r²SCAN run on Ni₂Si (dinickel silicide) (space group I4/mmm, no. 139) finished: formation enthalpy = -0.38 eV/atom; vs measured: Ni2Si (Pnma): formation enthalpy -140.7 kJ/mol (298 K)
r²SCAN run on half-Heusler SnIrTi(3 3 1) surface finished: E_surf = 1.48 J m⁻²
r2SCAN+rVV10 run on Ho2TeSe2 (space group Fddd) finished: formation enthalpy = -2.01 eV/atom
HSE06 run on Zn2GaPN4 (space group I-4) finished: magnetic moment per atom = 0.00 μB/atom
r²SCAN run on Co4Ni3 (space group P63/m), interstitial P finished: Eb of one added P atom = -1.80 eV, change in cell volume induced by one extra phosphorus atom = 19.0 Å^3, ΔM_tot of the cell on adding one P atom = -0.79 μ_B
r²SCAN run on Mg4HgS5 (space group R3m) (remark: or more) finished: hole effective mass in the heaviest direction = 50 m₀
r²SCAN run on Au₂Ba₃(10-10) surface (space group R-3, no. 148) finished: E_surf = 0.44 J m⁻²
a hydrogen-like model (on r2SCAN+rVV10's band mass) run on SnO (tin(II) oxide) (space group Pmn2₁, no. 31), Na incorporated on the Sn sublattice (remark: a hydrogen-like estimate) finished: DD-RSH-CAM acceptor ionisation energy of the defect, measured from the valence band edge = 0.07 eV, deepest defect level from the nearest band edge (DD-RSH-CAM) = 0.07 eV
r2SCAN+rVV10 run on 1T''-vanadium(IV) telluride finished: density ρ = 6.53 g/cm³, E_hull (compound itself excluded from the hull) = 93 meV/atom, E_coh per atom = 3.77 eV/atom, N(EF) = 0.53 per eV per atom
HSE06, as a correction to r2SCAN+rVV10 run on TaRaO₂N(2 0 1) surface (space group P4/mmm, no. 123) (remark: about 0.9 eV more on a face of like energy) finished: HSE06-calculated ionization energy (IE) = 4.22 eV, electron affinity χ of the lowest-energy surface calculated with HSE06 = 2.86 eV
HSE06 run on Au₂CdGeTe₂S₂ (space group C2, no. 5) finished: theoretical E_gap = 1.74 eV
r2SCAN+rVV10 run on In₄Te₃ (tetraindium tritelluride) (space group Pnnm, no. 58) finished: modulus of rigidity = 18 GPa, Young modulus = 44 GPa